Relaxed structures from a DFT study of these cases:
- MoCl5 adsorbed on a full inhibitor layer of butanethiol (bound by BuSH + F* → C4H9S* + HF; 4.2 per nm²) on amorphous HfO2 with 6.7 F per nm²
- the reaction MoCl5 → MoCl4* + Cl* at a full inhibitor layer of butanethiol (bound by BuSH + F* → C4H9S* + HF; 4.2 per nm²) on amorphous HfO2 with 6.7 F per nm²
- the reaction [C4H9S]* + MoCl5 → Cl* + [C4H9S]MoCl4 at a full inhibitor layer of butanethiol (bound by BuSH + F* → C4H9S* + HF; 4.2 per nm²) on amorphous HfO2 with 6.7 F per nm²
- MoCl5 adsorbed on a full inhibitor layer of butanethiol (bound by BuSH + F* → C4H9S* + HF; 4.2 per nm²), less one molecule per cell, on amorphous HfO2 with 6.7 F per nm²
- the reaction [C4H9S]* + MoCl5 → Cl* + [C4H9S]MoCl4 at a full inhibitor layer of butanethiol (bound by BuSH + F* → C4H9S* + HF; 4.2 per nm²), less one molecule per cell, on amorphous HfO2 with 6.7 F per nm²
- the reaction MoCl5 → MoCl4* + Cl* at a full inhibitor layer of butanethiol (bound by BuSH + F* → C4H9S* + HF; 4.2 per nm²), less one molecule per cell, on amorphous HfO2 with 6.7 F per nm²

They can include metastable forms and reference structures, such as a clean host or a free molecule. Learned potentials proposed many of the starting structures, and made any amorphous part.

A slab (C20F3H51Hf28O55S5), relaxed in r2SCAN+rVV10 with the first 49 atoms held:
162
Lattice="11.0452 0 0 -0.3012 10.8186 0 0 0 30" pbc="T T F"
H 3.936 6.808 6
O 4.147 7.473 6.655
H 0.503 1.544 7.021
H 2.618 3.776 7.005
O 1.034 0.885 7.479
O 1.971 3.436 7.627
H 6.892 8.544 7.691
O 1.544 9.102 7.87
O 9.528 8.735 8.066
Hf 3.057 7.979 8.209
H 4.377 10.627 8.22
O 2.018 6.307 8.3
O 4.565 9.685 8.312
O 6.901 8.257 8.61
Hf -0.088 9.996 8.559
O 10.165 4.413 8.75
Hf 2.333 1.742 8.914
O 4.261 1.958 8.916
Hf 1.026 4.792 8.981
H 6.879 6.044 8.958
O 9.872 0.572 9.287
O 6.962 5.309 9.578
O 7.571 2.533 9.751
Hf 8.725 8.243 9.782
O 1.72 0.124 9.932
Hf 5.617 9.168 10.042
O 1.548 3.061 10.13
Hf 8.717 4.309 10.109
O 3.958 7.954 10.117
Hf 5.618 2.347 10.356
O 9.403 6.454 10.389
O 10.53 9.066 10.431
O 5.564 0.263 10.567
Hf 8.797 1.012 10.78
O 7.66 9.826 10.836
O 0.983 5.385 10.872
O 5.046 4.194 10.951
O 6.887 7.56 10.973
O 9.74 2.813 11.216
Hf 6.206 5.764 11.69
O 1.466 8.172 11.661
Hf 0.733 10.249 11.7
Hf -0.152 6.857 11.828
Hf 0.517 3.438 11.92
O 7.726 4.499 11.956
O 4.279 2.079 12.061
O 6.846 1.814 12.203
Hf 3.387 7.977 12.179
O 5.192 9.052 12.168
O 10.16 0.293 12.058
O 1.107 1.544 12.419
O 4.203 6.134 12.405
O 10.291 5.024 12.605
O 2.789 10.161 12.591
Hf 5.061 0.253 12.731
O 9.342 7.904 12.693
Hf 7.386 8.795 12.707
Hf 4.064 3.96 12.858
O 2.092 4.163 13.175
O 6.76 7.019 13.479
Hf 7.402 3.019 13.646
O 5.901 4.513 13.794
O 0.33 9.943 13.773
O 8.688 9.88 13.847
Hf 10.798 1.077 13.894
O 6.343 10.231 13.873
O 0.315 6.861 13.998
O -0.043 3.16 14.152
O 2.92 8.076 14.265
O 8.886 1.681 14.371
O 3.784 2.84 14.561
Hf 10.192 5.164 14.564
O 4.245 0.213 14.653
Hf 9.994 8.62 14.808
Hf 2.125 10.064 14.822
O 8.333 4.388 14.928
O 6.392 1.868 14.968
O 1.456 1.206 15.105
Hf 1.873 3.355 15.099
Hf 7.094 5.969 15.099
Hf 7.927 0.145 15.241
O 8.957 6.834 15.258
Hf 1.835 6.852 15.415
O 3.163 5.179 15.58
O 0.689 5.013 15.835
F 5.246 6.739 15.831
O 0.847 8.604 15.861
Hf 4.615 1.66 15.99
O 9.171 9.928 16.14
F 5.325 3.535 16.724
F 2.881 2.787 16.885
Hf 4.356 5.287 17.151
S 2.959 10.595 17.246
S 6.594 0.556 17.417
H 1.283 1.086 17.561
H 7.698 3.612 17.637
S 6.882 5.877 17.72
S 2.859 7.264 17.82
C 1.752 0.288 18.136
H 0.507 6.819 18.107
H 0.777 10.245 18.111
H 8.927 4.762 18.194
H 5.231 9.368 18.188
C 7.883 4.455 18.306
C 6.009 10.013 18.601
H 6.941 9.447 18.666
C 1.368 6.748 18.779
H 1.507 5.704 19.067
S 3.768 4.256 19.33
H 2.839 1.509 19.525
C 2.054 0.746 19.55
H 8.384 2.095 19.578
H 0.479 2.189 19.612
C 7.576 4.078 19.743
H 1.097 8.69 19.657
H 5.072 0.473 19.792
H 6.531 3.755 19.807
C 5.582 10.572 19.947
H 10.059 7.408 20.049
C 1.148 7.647 19.982
H 2.141 10.728 20.143
H 0.001 0.612 20.21
C 0.82 1.342 20.218
C 8.487 2.962 20.241
H 9.532 3.283 20.171
H 3.983 6.502 20.219
H 6.715 0.314 20.387
H 7.685 4.96 20.386
H 4.252 8.972 20.466
C 4.202 5.503 20.602
C -0.134 7.284 20.726
H 2.004 7.572 20.662
H 5.279 5.446 20.763
C 5.108 9.494 20.913
H -0.108 6.223 21.006
H 5.892 8.739 21.046
C 1.104 1.808 21.638
H 1.921 2.532 21.642
C 8.165 2.565 21.675
H 2.369 5.231 21.68
H 10.695 9.203 21.709
H 7.118 2.265 21.77
C 3.442 5.253 21.896
H 8.784 1.729 22.009
C 10.717 8.142 21.97
H 4.237 0.026 22.133
H 0.23 2.283 22.09
H 1.396 0.969 22.276
H 3.701 4.259 22.28
C 4.718 10.09 22.259
H 8.332 3.4 22.36
H 9.784 7.902 22.483
H 5.857 6.63 22.605
H 3.44 7.295 22.569
H 0.49 7.993 22.679
H 5.574 10.58 22.73
C 3.729 6.312 22.96
H 4.347 9.334 22.952
C 5.182 6.355 23.419
H 5.499 5.379 23.797
H 3.083 6.125 23.824
H 5.323 7.085 24.218

A slab (C20Cl5F3H51Hf28MoO55S5, net moment 1 μB), relaxed in r2SCAN+rVV10 with the first 49 atoms held:
168
Lattice="11.0452 0 0 -0.3012 10.8186 0 0 0 32.5" pbc="T T F"
H 3.936 6.808 6
O 4.147 7.473 6.655
H 0.503 1.544 7.021
H 2.618 3.776 7.005
O 1.034 0.885 7.479
O 1.971 3.436 7.627
H 6.892 8.544 7.691
O 1.544 9.102 7.869
O 9.528 8.735 8.066
Hf 3.057 7.979 8.209
H 4.377 10.627 8.22
O 2.018 6.307 8.3
O 4.565 9.685 8.312
O 6.901 8.257 8.61
Hf -0.088 9.996 8.559
O 10.165 4.413 8.75
Hf 2.333 1.742 8.914
O 4.261 1.958 8.916
Hf 1.026 4.792 8.981
H 6.879 6.044 8.958
O 9.872 0.572 9.287
O 6.962 5.309 9.578
O 7.571 2.533 9.751
Hf 8.725 8.243 9.782
O 1.72 0.124 9.932
Hf 5.617 9.168 10.042
O 1.548 3.061 10.13
Hf 8.717 4.309 10.109
O 3.958 7.954 10.117
Hf 5.618 2.347 10.356
O 9.403 6.454 10.389
O 10.53 9.066 10.431
O 5.564 0.263 10.567
Hf 8.797 1.012 10.78
O 7.66 9.826 10.836
O 0.983 5.385 10.872
O 5.046 4.194 10.951
O 6.887 7.56 10.973
O 9.74 2.813 11.216
Hf 6.206 5.764 11.69
O 1.466 8.172 11.661
Hf 0.733 10.249 11.7
Hf -0.152 6.857 11.828
Hf 0.517 3.438 11.92
O 7.726 4.499 11.956
O 4.279 2.079 12.061
O 6.846 1.814 12.203
Hf 3.387 7.977 12.179
O 5.192 9.052 12.168
O 10.035 0.194 12.175
O 1.021 1.502 12.378
O 4.192 6.131 12.382
O 10.295 5.032 12.607
O 2.78 10.177 12.619
Hf 5.094 0.269 12.702
O 9.421 8.032 12.699
Hf 4.073 3.973 12.838
Hf 7.48 8.826 12.771
O 2.084 4.136 13.151
O 6.781 7.05 13.487
Hf 7.439 3.055 13.555
O 5.91 4.549 13.718
O 6.491 10.39 13.692
O 0.342 9.93 13.806
Hf 10.753 1.043 13.958
O 0.361 6.851 14
O -0.05 3.12 14.148
O 8.8 1.633 14.184
O 2.972 8.059 14.255
O 3.812 2.879 14.548
O 8.629 9.636 14.452
Hf 10.202 5.091 14.576
O 4.359 0.199 14.674
Hf 10.156 8.429 14.829
Hf 2.182 10.11 14.81
O 6.377 1.868 14.863
O 8.337 4.327 14.912
O 1.617 1.254 15.025
Hf 1.873 3.347 15.049
O 9.004 6.709 15.047
Hf 7.109 5.928 15.086
Hf 7.738 0.295 15.32
Hf 1.911 6.852 15.429
O 3.132 5.167 15.501
O 0.707 4.994 15.836
O 0.952 8.607 15.876
Hf 4.671 1.733 15.955
F 5.37 6.368 16.099
F 5.584 3.798 16.398
Cl 10.124 0.476 16.459
Cl 6.732 8.902 16.628
F 3.045 3.04 16.922
O 9.534 8.228 16.984
H 8.802 3.756 17.131
Hf 4.185 5.025 17.162
S 3.094 10.64 17.194
S 6.673 1.318 17.539
S 7.629 5.744 17.725
S 3.165 7.252 17.727
H 9.91 5.002 17.761
C 8.956 4.495 17.92
H 1.473 1.034 18.006
C 2.055 0.188 18.38
Mo 8.525 8.007 18.381
H 1.098 10.131 18.363
H 0.606 3.995 18.506
H 10.03 2.072 18.716
H 1.222 7.932 18.91
H 5.227 0.14 19.005
H 6.542 10.281 19.021
C 6.285 0.387 19.06
C 1.997 7.2 19.144
H 1.542 6.211 19.188
H 7.948 3.268 19.326
C 8.891 3.815 19.273
S 3.958 4.041 19.4
Cl 9.072 10.028 19.428
C 10.061 2.856 19.48
C 0.373 3.55 19.479
H 1.185 2.863 19.714
Cl 6.557 7.971 19.725
C 2.598 0.462 19.772
H 3.084 1.444 19.783
Cl 9.871 6.954 19.894
H 3.077 10.553 20.014
H 8.886 4.561 20.069
H 5.366 5.875 20.142
H 6.183 4.328 20.236
H 0.402 4.354 20.219
C 6.612 1.155 20.325
H 7.678 1.399 20.339
H 6.054 2.098 20.351
H 9.914 2.347 20.439
C 5.24 4.835 20.442
C 2.72 7.534 20.436
H 3.155 8.535 20.362
H 0.614 0.912 20.489
H 3.557 6.846 20.568
C 1.511 0.398 20.841
H 0.907 10.174 20.981
H 0.918 8.071 21.495
H 6.487 10.174 21.481
H 5.209 0.107 21.582
C 6.283 0.321 21.563
H 7.637 5.608 21.622
C 1.802 7.447 21.652
H 1.432 6.42 21.752
C 4.878 4.741 21.917
H 2.202 2.066 22.034
H 3.844 5.07 22.059
C 1.972 1.004 22.159
H 4.909 3.689 22.224
H 2.879 0.515 22.525
C 7.29 5.268 22.599
H 5.641 6.64 22.577
H 7.487 4.195 22.675
C 5.81 5.579 22.793
H 2.864 8.908 22.847
H 1.208 0.911 22.933
C 6.699 1.014 22.852
H 7.775 1.207 22.857
C 2.516 7.875 22.926
H 6.191 1.974 22.971
H 3.39 7.248 23.119
H 7.898 5.775 23.35
H 6.467 0.405 23.728
H 5.53 5.426 23.839
H 1.859 7.809 23.794

A slab (C20Cl5F3H51Hf28MoO55S5, net moment 1 μB), relaxed in r2SCAN+rVV10 with the first 49 atoms held:
168
Lattice="11.0452 0 0 -0.3012 10.8186 0 0 0 32.5" pbc="T T F"
H 3.936 6.808 6
O 4.147 7.473 6.655
H 0.503 1.544 7.021
H 2.618 3.776 7.005
O 1.034 0.885 7.479
O 1.971 3.436 7.627
H 6.892 8.544 7.691
O 1.544 9.102 7.869
O 9.528 8.735 8.066
Hf 3.057 7.979 8.209
H 4.377 10.627 8.22
O 2.018 6.307 8.3
O 4.565 9.685 8.312
O 6.901 8.257 8.61
Hf -0.088 9.996 8.559
O 10.165 4.413 8.75
Hf 2.333 1.742 8.914
O 4.261 1.958 8.916
Hf 1.026 4.792 8.981
H 6.879 6.044 8.958
O 9.872 0.572 9.287
O 6.962 5.309 9.578
O 7.571 2.533 9.751
Hf 8.725 8.243 9.782
O 1.72 0.124 9.932
Hf 5.617 9.168 10.042
O 1.548 3.061 10.13
Hf 8.717 4.309 10.109
O 3.958 7.954 10.117
Hf 5.618 2.347 10.356
O 9.403 6.454 10.389
O 10.53 9.066 10.431
O 5.564 0.263 10.567
Hf 8.797 1.012 10.78
O 7.66 9.826 10.836
O 0.983 5.385 10.872
O 5.046 4.194 10.951
O 6.887 7.56 10.973
O 9.74 2.813 11.216
Hf 6.206 5.764 11.69
O 1.466 8.172 11.661
Hf 0.733 10.249 11.7
Hf -0.152 6.857 11.828
Hf 0.517 3.438 11.92
O 7.726 4.499 11.956
O 4.279 2.079 12.061
O 6.846 1.814 12.203
Hf 3.387 7.977 12.179
O 5.192 9.052 12.168
O 10.036 0.192 12.178
O 1.02 1.503 12.382
O 4.19 6.129 12.386
O 10.295 5.029 12.607
O 2.778 10.183 12.621
Hf 5.086 0.265 12.705
O 9.423 8.039 12.696
Hf 4.07 3.972 12.833
Hf 7.48 8.832 12.768
O 2.082 4.141 13.161
O 6.788 7.05 13.461
Hf 7.446 3.044 13.559
O 5.914 4.543 13.71
O 6.48 10.385 13.701
O 0.342 9.936 13.815
Hf 10.754 1.047 13.962
O 0.362 6.85 13.994
O 8.797 1.618 14.171
O -0.045 3.119 14.155
O 2.962 8.068 14.243
O 3.814 2.889 14.549
O 8.619 9.624 14.468
Hf 10.199 5.084 14.58
O 4.352 0.194 14.686
Hf 10.153 8.419 14.816
Hf 2.176 10.116 14.828
O 6.377 1.875 14.875
O 8.344 4.304 14.937
O 1.621 1.258 15.037
Hf 7.1 5.911 15.044
O 8.995 6.699 15.034
Hf 1.878 3.361 15.066
Hf 7.73 0.292 15.328
Hf 1.918 6.86 15.422
O 3.119 5.167 15.534
O 0.697 5 15.844
F 5.311 6.431 15.888
O 0.947 8.605 15.878
Hf 4.655 1.734 15.959
F 5.604 3.813 16.422
Cl 10.075 0.527 16.485
Cl 6.76 8.933 16.726
F 3.107 3.047 16.934
O 9.54 8.205 16.955
Hf 4.243 5.112 17.146
S 3.021 10.72 17.264
H 8.1 3.596 17.433
S 6.64 1.273 17.539
S 3.305 7.403 17.603
H 1.444 1.343 17.661
S 7.395 5.857 17.688
H 9.44 4.633 17.982
C 8.386 4.386 18.128
C 1.909 0.54 18.233
H 0.881 10.546 18.296
Mo 8.612 7.968 18.402
H 1.273 8.161 18.56
H 5.34 10.307 18.781
C 6.375 0.256 19.027
C 2.096 7.568 18.969
H 1.726 6.574 19.22
H 7.027 10.594 19.227
S 3.76 4.306 19.404
H 3.193 1.684 19.51
H 8.909 1.993 19.549
Cl 9.421 9.881 19.491
C 2.324 1.031 19.606
H 7.068 3.613 19.603
C 8.094 3.988 19.562
H 1.032 2.721 19.666
Cl 10.016 6.686 19.666
H 10.082 3.261 19.824
Cl 6.814 8.055 19.945
H 3.155 9.201 19.861
H 5.023 1.624 20.003
C 9.068 2.941 20.075
H 2.619 0.19 20.238
C 5.948 1.085 20.221
H 8.141 4.872 20.204
H 5.038 6.225 20.165
C 2.715 8.25 20.174
H 0.28 1.245 20.253
C 1.208 1.824 20.269
H 6.701 1.846 20.424
C 4.802 5.247 20.584
H 3.542 7.647 20.558
H 5.739 4.7 20.665
H 0.857 9.081 20.879
H 4.777 10.22 21.243
C 1.676 8.468 21.271
C 5.774 0.218 21.464
H 1.225 7.505 21.531
C 8.967 2.747 21.583
C 1.552 2.232 21.693
H 2.491 2.79 21.71
H 6.428 10.558 21.705
H 9.583 1.912 21.922
H 7.94 2.546 21.895
H 3.157 5.816 21.853
C 4.156 5.379 21.953
H 0.781 2.871 22.125
H 9.293 3.648 22.11
H 7.02 5.725 22.234
H 1.664 1.358 22.339
H 2.687 10.093 22.301
H 4.312 1.496 22.427
H 4.017 4.381 22.384
H 5.091 7.246 22.492
C 2.264 9.11 22.52
C 5.271 1.023 22.654
H 5.974 1.817 22.919
C 5.008 6.231 22.897
H 3.065 8.496 22.939
C 6.407 5.672 23.135
H 1.503 9.241 23.291
H 5.135 0.394 23.535
H 6.365 4.627 23.454
H 6.926 6.238 23.91
H 4.481 6.318 23.851

A slab (C20F3H51Hf28O55S5), relaxed in r2SCAN+rVV10 with the first 49 atoms held:
162
Lattice="11.0452 0 0 -0.3012 10.8186 0 0 0 30" pbc="T T F"
H 3.936 6.808 6
O 4.147 7.473 6.655
H 0.503 1.544 7.021
H 2.618 3.776 7.005
O 1.034 0.885 7.479
O 1.971 3.436 7.627
H 6.892 8.544 7.691
O 1.544 9.102 7.87
O 9.528 8.735 8.066
Hf 3.057 7.979 8.209
H 4.377 10.627 8.22
O 2.018 6.307 8.3
O 4.565 9.685 8.312
O 6.901 8.257 8.61
Hf -0.088 9.996 8.559
O 10.165 4.413 8.75
Hf 2.333 1.742 8.914
O 4.261 1.958 8.916
Hf 1.026 4.792 8.981
H 6.879 6.044 8.958
O 9.872 0.572 9.287
O 6.962 5.309 9.578
O 7.571 2.533 9.751
Hf 8.725 8.243 9.782
O 1.72 0.124 9.932
Hf 5.617 9.168 10.042
O 1.548 3.061 10.13
Hf 8.717 4.309 10.109
O 3.958 7.954 10.117
Hf 5.618 2.347 10.356
O 9.403 6.454 10.389
O 10.53 9.066 10.431
O 5.564 0.263 10.567
Hf 8.797 1.012 10.78
O 7.66 9.826 10.836
O 0.983 5.385 10.872
O 5.046 4.194 10.951
O 6.887 7.56 10.973
O 9.74 2.813 11.216
Hf 6.206 5.764 11.69
O 1.466 8.172 11.661
Hf 0.733 10.249 11.7
Hf -0.152 6.857 11.828
Hf 0.517 3.438 11.92
O 7.726 4.499 11.956
O 4.279 2.079 12.061
O 6.846 1.814 12.203
Hf 3.387 7.977 12.179
O 5.192 9.052 12.168
O 10.161 0.293 12.058
O 1.106 1.544 12.42
O 4.203 6.134 12.403
O 10.29 5.024 12.604
O 2.789 10.161 12.594
Hf 5.063 0.254 12.731
O 9.343 7.904 12.693
Hf 7.385 8.796 12.708
Hf 4.064 3.961 12.858
O 2.092 4.163 13.176
O 6.761 7.02 13.479
Hf 7.402 3.024 13.643
O 5.9 4.516 13.793
O 0.331 9.943 13.772
O 8.687 9.879 13.844
Hf 10.799 1.076 13.897
O 6.342 10.233 13.872
O 0.316 6.86 13.998
O -0.043 3.16 14.153
O 2.919 8.075 14.267
O 8.885 1.684 14.363
O 3.785 2.843 14.562
Hf 10.192 5.163 14.564
O 4.246 0.216 14.651
Hf 9.996 8.622 14.805
Hf 2.13 10.061 14.819
O 8.332 4.391 14.928
O 6.391 1.873 14.966
O 1.457 1.206 15.105
Hf 1.874 3.353 15.101
Hf 7.095 5.973 15.101
Hf 7.929 0.152 15.237
O 8.957 6.837 15.258
Hf 1.832 6.85 15.418
O 3.165 5.181 15.586
O 0.688 5.012 15.835
F 5.246 6.744 15.833
O 0.846 8.603 15.86
Hf 4.615 1.661 15.989
O 9.182 9.944 16.132
F 5.317 3.541 16.726
F 2.878 2.777 16.884
Hf 4.358 5.296 17.157
S 2.971 10.585 17.24
S 6.605 0.57 17.414
H 1.305 1.085 17.568
H 7.685 3.61 17.648
S 6.884 5.881 17.722
S 2.836 7.255 17.835
C 1.762 0.273 18.131
H 0.498 6.721 18.117
H 0.781 10.237 18.084
H 8.928 4.758 18.182
H 5.287 9.354 18.174
C 7.883 4.458 18.307
C 6.045 10.018 18.593
H 6.992 9.478 18.661
C 1.357 6.705 18.795
H 1.537 5.674 19.106
S 3.784 4.25 19.335
C 2.057 0.702 19.556
H 2.855 1.452 19.553
H 8.392 2.108 19.578
H 0.52 2.185 19.636
H 0.946 8.646 19.617
H 5.073 0.441 19.787
H 6.543 3.778 19.828
C 7.59 4.093 19.751
C 5.601 10.56 19.939
C 1.096 7.623 19.975
H 10.044 7.167 20.118
H 2.122 10.667 20.138
H -0.013 0.602 20.172
C 0.826 1.309 20.219
C 8.497 2.972 20.245
H 9.543 3.29 20.177
H 3.953 6.497 20.231
H 6.718 0.319 20.387
H 7.713 4.977 20.387
H 4.302 8.933 20.449
C 4.181 5.5 20.615
H 1.975 7.645 20.627
H 5.256 5.457 20.794
C -0.125 7.181 20.775
C 5.155 9.459 20.894
H 5.953 8.715 21.002
H 0.017 6.15 21.121
H 10.501 9.127 21.629
C 1.094 1.72 21.66
H 1.937 2.414 21.705
C 8.172 2.568 21.677
H 2.334 5.201 21.66
H 7.124 2.274 21.768
C 3.403 5.233 21.895
H 8.786 1.728 22.007
C 10.657 8.098 21.962
H 0.229 2.212 22.109
H 3.972 10.762 22.156
H 1.343 0.852 22.277
H 3.666 4.239 22.275
C 4.773 10.025 22.256
H 8.343 3.399 22.367
H 9.773 7.789 22.522
H 5.778 6.673 22.639
H 3.352 7.266 22.598
H 0.461 8.101 22.65
H 5.625 10.527 22.721
H 4.431 9.248 22.941
C 3.661 6.284 22.975
C 5.111 6.348 23.44
H 5.454 5.367 23.78
H 3.015 6.068 23.831
H 5.231 7.048 24.268

A slab (C20Cl5F3H51Hf28MoO55S5, net moment 1 μB), relaxed in r2SCAN+rVV10 with the first 49 atoms held:
168
Lattice="11.0452 0 0 -0.3012 10.8186 0 0 0 32.5" pbc="T T F"
H 3.936 6.808 6
O 4.147 7.473 6.655
H 0.503 1.544 7.021
H 2.618 3.776 7.005
O 1.034 0.885 7.479
O 1.971 3.436 7.627
H 6.892 8.544 7.691
O 1.544 9.102 7.87
O 9.528 8.735 8.066
Hf 3.057 7.979 8.209
H 4.377 10.627 8.22
O 2.018 6.307 8.3
O 4.565 9.685 8.312
O 6.901 8.257 8.61
Hf -0.088 9.996 8.559
O 10.165 4.413 8.75
Hf 2.333 1.742 8.914
O 4.261 1.958 8.916
Hf 1.026 4.792 8.981
H 6.879 6.044 8.958
O 9.872 0.572 9.287
O 6.962 5.309 9.578
O 7.571 2.533 9.751
Hf 8.725 8.243 9.782
O 1.72 0.124 9.932
Hf 5.617 9.168 10.042
O 1.548 3.061 10.13
Hf 8.717 4.309 10.109
O 3.958 7.954 10.117
Hf 5.618 2.347 10.356
O 9.403 6.454 10.389
O 10.53 9.066 10.431
O 5.564 0.263 10.567
Hf 8.797 1.012 10.78
O 7.66 9.826 10.836
O 0.983 5.385 10.872
O 5.046 4.194 10.951
O 6.887 7.56 10.973
O 9.74 2.813 11.216
Hf 6.206 5.764 11.69
O 1.466 8.172 11.661
Hf 0.733 10.249 11.7
Hf -0.152 6.857 11.828
Hf 0.517 3.438 11.92
O 7.726 4.499 11.956
O 4.279 2.079 12.061
O 6.846 1.814 12.203
Hf 3.387 7.977 12.179
O 5.192 9.052 12.168
O 9.987 0.188 12.241
O 1.021 1.512 12.362
O 4.18 6.135 12.367
Hf 5.143 0.291 12.649
O 10.28 5.048 12.605
O 2.798 10.191 12.559
Hf 7.378 8.708 12.737
Hf 4.059 3.949 12.822
O 9.401 8.124 12.773
O 2.078 4.111 13.211
O 6.844 6.843 13.39
O 6.669 10.453 13.507
Hf 7.435 3.184 13.589
O 5.793 4.347 13.631
O 0.432 9.923 13.715
O 0.36 6.881 13.931
Hf 10.771 1.076 13.981
O -0.063 3.164 14.187
O 2.955 8.112 14.243
O 8.849 1.752 14.253
O 4.428 0.085 14.601
Hf 10.231 5.163 14.589
Hf 10.125 8.589 14.735
O 3.811 2.828 14.754
O 8.262 4.717 14.822
Hf 2.199 10.056 14.76
O 7.924 8.743 14.87
O 6.535 1.888 15.041
Hf 7.936 0.162 15.139
O 1.53 1.237 15.104
Hf 1.854 3.296 15.097
Hf 7.381 6.659 15.289
Hf 1.903 6.842 15.416
O 9.621 10.528 15.357
O 3.391 5.397 15.543
O 9.424 6.841 15.62
O 0.815 5.05 15.773
F 5.685 7.512 15.831
O 0.9 8.624 15.826
Hf 4.82 1.542 15.92
H 9.356 2.466 16.871
H 10.916 3.262 17.112
F 2.506 3.415 17.091
S 3.115 10.593 17.195
F 4.985 3.058 17.321
H 7.484 3.442 17.264
Hf 4.017 4.915 17.336
S 6.826 0.318 17.392
S 6.504 5.605 17.531
C 10.171 2.616 17.585
H 5.572 8.935 17.6
H 0.07 10.573 17.653
H 10.629 1.646 17.771
H 9.356 5.124 17.759
S 2.78 7.094 17.861
C 7.455 4.151 18.091
H 7.25 8.989 18.165
C 6.284 9.501 18.198
H 2.046 1.443 18.284
C 2.255 0.389 18.471
C 8.853 4.541 18.541
H 0.918 9.329 18.523
C 0.676 10.393 18.547
H 0.52 7.229 18.627
C 9.68 3.292 18.858
H 6.897 3.692 18.91
C 1.41 6.744 19.039
H 8.94 10.504 18.985
H 1.244 5.666 19.056
H 2.807 0.325 19.413
H 9.075 2.591 19.446
H 8.779 5.201 19.408
H 10.541 3.562 19.478
H 9.609 9.002 19.631
C 5.805 9.669 19.626
H 4.811 10.128 19.605
Cl 3.678 4.449 19.696
H 5.106 7.638 19.815
C 9.545 10.083 19.794
C -0.116 10.716 19.811
H 0.09 0.983 19.925
H 6.459 10.365 20.165
C 1.752 7.263 20.423
H 6.736 7.889 20.403
C 5.736 8.34 20.371
H 1.888 8.351 20.384
H 2.708 6.834 20.735
H 9.007 10.252 20.729
H 0.45 10.373 20.685
H 10.762 7.325 21.138
Cl 4.75 1.582 21.395
C 0.682 6.904 21.447
H 8.839 4.011 21.51
H 0.56 5.814 21.46
H 8.724 5.785 21.597
C 5.198 8.515 21.785
H 4.193 8.945 21.767
S 6.662 4.832 22.121
C 8.492 4.848 22.114
H 5.142 7.56 22.313
Cl 7.768 1.729 22.435
H 5.833 9.19 22.365
C 1.047 7.4 22.84
Mo 5.802 2.909 22.883
H 1.146 8.488 22.852
Cl 3.827 4.066 23.239
H 2.001 6.975 23.161
H 10.194 4.844 23.375
C 9.105 4.843 23.506
H 0.291 7.127 23.578
H 8.937 6.96 23.843
H 8.858 3.905 24.011
C 8.696 6.029 24.369
H 7.609 6.026 24.501
Cl 6.137 2.694 25.098
H 10.463 6.016 25.63
C 9.375 6.005 25.731
H 9.105 5.102 26.283
H 9.086 6.866 26.335
